Computed values

Q: What does transition-state theory on rev-vdW-DF2//r²SCAN+rVV10 (no better than guessing on published processes) give for the initial uptake of dicarbonyl(cyclopentadienyl)(ethyl)ruthenium with no inhibitor on bare cubic TaN(100), distorted versus amorphous SiO2 with 4.1 OH per nm² (precursor at 10 Pa) (remark: this method missed its lab check on sticking probabilities; first steps on ideal surfaces, not a film's selectivity; one patch of a glass that a learned potential made; the slab has a lower form; this approach missed its lab check on selectivity; uptake on SiO2 is rough; uptake on TaN(100) may be too high)?
A: The log10 of the uptake rate ratio, TaN(100) versus SiO2, 150 °C is 6.7, the log10 of the uptake rate ratio, TaN(100) versus SiO2, 250 °C is 6.4 and the log10 of the uptake rate ratio, TaN(100) versus SiO2, 350 °C is 6.2.

Task: estimate the transition-state theory on r²SCAN+rVV10 result for tetrakis(dimethylamido)hafnium adsorbed on a full inhibitor layer of pinacolborane (bound by HBpin + H* → BC6H12O2* + H2; 3.3 per nm²), less one molecule per cell, on amorphous HfO2 with 6.7 OH per nm² (1.19 nm² cell) (remark: not checked against measurements; one patch of a glass that a learned potential made; with estimated vibrations).
Answer: activation energy for molecular desorption from the Arrhenius equation at 250 °C 0.81 eV, log10 of the desorption prefactor of the molecularly adsorbed species in s⁻¹ at 250 °C 19.1, 150 °C rate constant for desorption as the intact molecule, as log10(k/s⁻¹) 9.4, 250 °C rate constant for desorption as the intact molecule, as log10(k/s⁻¹) 11.3 and 350 °C rate constant for desorption as the intact molecule, as log10(k/s⁻¹) 12.5

Q: What does transition-state theory on optB88-vdW//r²SCAN+rVV10 (no better than guessing on published processes) give for the initial uptake of Mo(CO)6 with no inhibitor on uncovered TiN(100) compared with amorphous SiO2 having an OH density of 4.1 nm⁻² (precursor pressure at the surface 10 Pa) (remark: r2SCAN+rVV10 missed its lab check on sticking probabilities; first steps on ideal surfaces, not a film's selectivity; one patch of a glass that a learned potential made; the limits are for a further step that takes 1 s or no time; the slab has a lower form; this approach missed its lab check on selectivity; uptake on TiN(100) may be too high)?
A: The lower limit of log10 of the uptake rate on TiN(100) over that on SiO2 at 350 °C is 3.2 and the log10 of the TiN(100)/SiO2 uptake rate ratio, upper limit, at 350 °C is 6.1.

Q: What does r²SCAN+rVV10 give for the reaction Ru(EtCp)(NC4H4) → C11H12NRu* + H* (by C-H scission; Ru(EtCp)(NC4H4) = (ethylcyclopentadienyl)(pyrrolyl)ruthenium) at a full inhibitor layer of butanethiol (bound by BuSH → C4H9S* + ½ H2; 6.1 per nm²), less one molecule per cell, on clean copper (111) surface (simulation cell cross-section 1.48 nm²) (remark: not checked against measurements)?
A: The ΔETS (vs. separated reactants) is 2.26 eV, the energy barrier with respect to the adsorbed state is 2.88 eV, the transition-state destabilization by the inhibitor (positive if raised), inhibited minus uninhibited surface at their respective best sites is 2.29 eV and the reaction energy to the adsorbed products, relative to the separated reactants is 1.56 eV.